DFT results

We ran DFT-PBEsol on a neutral gallium monovacancy in GaAlSb₂ (space group Cm) (biaxial ε∥ = -1% on (112̄0), 32 atoms/cell) and found that its avg. 1NN radial relaxation around the defect (+ outward, − inward) is -0.378 Å and its maximum change in position of a host atom is 0.413 Å.

We ran DFT-r2SCAN on MoRu₂Co (space group P4/mmm) and found that its density of states within about 0.4 eV of the Fermi energy is 0.818 states/eV per atom.